(100)-oriented TiNbO₄ surface [#65], 9.9 Å slab
functional: DFT (PBE)
DOS within ~0.2 eV of EF: 0.416 states/eV per atom

Sn₃S₂Se₄ [#8], 2D sheet, 1L
functional: PBE+D3(BJ)
cleavage energy: 0.3 J m⁻²

Pt [Fm-3m], Pd substituting for Pt, 1 in 27
functional: DFT (PBE)
ΔE_sub: -0.1 eV

Nb₆AlSb [#200], Nb_Sb⁰, 32 atoms per supercell
functional: DFT (PBEsol)
DOS within ~0.4 eV of EF: 1.028 states/eV per atom

PdTe₂, (101̄0)-oriented film, ca. 10 Å thick, outermost tellurium exchanged for selenium
functional: r2SCAN meta-GGA
DOS within ~0.2 eV of EF: 0.335 states/eV per atom

Nb2MnSi6 [C222], (001) surface, 19.6 Å film
functional: DFT (PBE)
DOS within ~0.2 eV of EF: 0.424 states/eV per atom
spin polarization near the Fermi level: -13.92 %
maximum local spin moment: 0.999 μ_B

Ti₄GaAl₃ [#47]
functional: DFT (PBE)
DOS within ~0.4 eV of EF: 0.858 states/eV per atom

SiC [P-6m2], sheet, 1 layer
functional: rev-vdW-DF2
electron affinity: 2.7 eV
measured: SiC (α (hexagonal), P63mc): electron affinity 3.3 eV

(010)-oriented HfZrO₄ surface [#59], 5.4 Å slab
functional: HSE06@PBE
calculated bandgap energy: 4.4 eV

Y₂Sc₂In₃N₇ [#44]
functional: DFT (PBEsol)
remark: doubtful
mean clamped-ion dielectric constant: 9.748
mean long-wavelength refractive index: 3.122

(112̄0)-oriented B₂AlAsSb₂ surface [#156], 3.8 Å slab
functional: DFT (PBE)
electron affinity: 4.0 eV

AlB2-type NbB2 [P6/mmm], Hf substituting for Nb, under +1.2% of biaxial strain in the (0001) plane, 1 in 8
functional: PET-OMAD-S (machine-learned potential)
ΔE_sub: -0.9 eV

Sn₂SSe [#26], 2D sheet, 3-layer
functional: revTPSS
remark: doubtful
electron affinity: 3.4 eV

La2PbS4 [I-42d], Au substituting for Pb, 1 in 4
functional: WC
remark: doubtful: it includes the strain energy of another functional's geometry
ΔE_sub: 2.5 eV

CaMgSi [#62], Mg_Si⁰, relative to the pure elements, supercell of 24 atoms
functional: PBEsol+D3(BJ)
remark: doubtful: it includes the strain energy of another functional's geometry
formation enthalpy: 2.2 eV

Ni [Fm-3m], neutral Ni interstitial, 27-atom cell, from the pure elements
functional: DFT (PBE)
formation enthalpy: 5.4 eV

Mg2SnPCl3 [P4/mmm], S substituting for P, 1 in 4
functional: MACE-MPA-0 (machine-learned potential)
ΔE_sub: -0.9 eV

HfTiO₄ [#18]
functional: DFT (PBEsol)
volume: 11 Å3/atom

Ge₃Si₃N₈ [#146], V_Ge⁰, relative to the pure elements, supercell of 28 atoms
functional: PBE+D3
remark: doubtful: it includes the strain energy of another functional's geometry
formation enthalpy: 7.3 eV

ZrSn2S6 [P-3m1], Hf substituting for Zr, 1 in 4
functional: PBE+D3(BJ)
lattice parameter along the a axis: 3.655 Å
cell parameter along the c axis: 17.35 Å
avg. dopant–NN distance (6 neighbors): 2.543 Å
per-atom volume change ΔV/V0: -0.057 %

niningerite (MgS), (001)-oriented surface, 13.1 Å slab
functional: HSE06@PBE
calculated bandgap energy: 3.8 eV

WO₃ [#14]
functional: DFT (PBEsol)
remark: doubtful
calculated largest gap near EF: 1.354 eV
calculated highest occupied to lowest unoccupied eigenvalue gap: 1.354 eV
measured: WO3 (phase not stated): band gap 2.7 eV (indirect, approximate)

ScAlCO [#166], N_C, substitution level 1/8
functional: DFT-LDA
remark: doubtful: it includes the strain energy of another functional's geometry
ΔE_sub: -2.8 eV

hexagonal LaCl₃ [#176]
functional: r2SCAN meta-GGA
lattice parameter along the a axis: 7.546 Å
cell parameter along the c axis: 4.380 Å
measured: a = 7.48, c = 4.36 Å (hexagonal)

(112̄0)-oriented BaCaF₄ surface [#166], 8.4 Å slab
functional: DFT (PBE)
electron affinity: 0.9 eV

Pb₃ZrTi₂O₉ [#35], Zr_Ti⁰, relative to the pure elements, supercell of 30 atoms
functional: r2SCAN meta-GGA
formation enthalpy: -0.6 eV

MgHg2STe2 [P3m1], (11-20) surface, 8.9 Å film
functional: DFT (PBEsol)
surface energy: 0.2 J m⁻²

(010)-oriented brookite TiO₂ surface [#61], 9.2 Å slab
functional: PBE+U
remark: doubtful: it includes the strain energy of another functional's geometry
surface energy: 1.1 J m⁻²
measured: TiO2 (brookite, Pbca): mean surface energy 1 J/m² (calorimetry)

Ta₂NbWAl₁₂ [#47], V_Al⁰ (site 6 of 6), relative to the pure elements, supercell of 32 atoms
functional: MACE-MPA-0 (machine-learned potential)
formation enthalpy: 2.1 eV

1T-HfS2 [P-3m1], sheet, 2 layers
functional: MS2
calculated bandgap energy: 1.4 eV
measured: bulk HfS2 (P-3m1): band gap 1.96 eV (indirect)

RuGe [Pm-3m], (110) surface, 8.5 Å film
functional: r2SCAN meta-GGA
surface energy: 1.4 J m⁻²

Li₂NbBiO₆ [#148]
functional: HSE06@PBE
calculated bandgap energy: 2.9 eV